Simulation summary

α-Sn in Fd-3m / r2SCAN / DOS near E_F (about ±0.2 eV) 0.030 states/eV per atom / Hill shear modulus 25.05 GPa / Hill-averaged Young's modulus 62.91 GPa / C11 66.58 GPa / C12 31.05 GPa / C44 31.54 GPa; vs experimental value: C11 69 GPa (semiconducting form), C12 29.3 GPa (semiconducting form), C44 36 GPa (gray tin (α), single crystal); Sn (I41/amd): Young's modulus 45 GPa (approximate); Sn (β (tetragonal), I41/amd): shear modulus 20.6 GPa
AlVO₂Se₂ in Cmmm / TPSS / DOS near E_F (about ±0.2 eV) 0.508 states/eV per atom / spin polarization near the Fermi level 61.58 % / maximum spin magnetic moment on a single atom 1.516 Bohr magnetons
In₅Sn in C2/m / PBE+D3 / DOS near E_F (about ±0.2 eV) 0.468 states/eV per atom
KFe2As2 in I4/mmm / PBE / DOS near E_F (about ±0.2 eV) 0.765 states/eV per atom / spin polarization near the Fermi level -64.69 % / maximum spin magnetic moment on a single atom 1.105 Bohr magnetons
Pd6GeSi2 in P-62m, +1.5% uniaxial strain along [11-20] / PBEsol / DOS near E_F (about ±0.2 eV) 0.223 states/eV per atom / total energy per atom referenced to zero strain 0.969 meV atom⁻¹ / uniaxial stress σ (positive in tension) 1.389 GPa
Hf₂TiNbN₄ in Cmmm / PBE / DOS near E_F (about ±0.2 eV) 0.405 states/eV per atom
indium(I) oxide in Pn3̄m, P = 2 GPa / BLYP / DOS near E_F (about ±0.2 eV) 0.492 states/eV per atom
SbGaP₂ in P3m1 / PBE+D3 / DOS near E_F (about ±0.2 eV) 0.373 states/eV per atom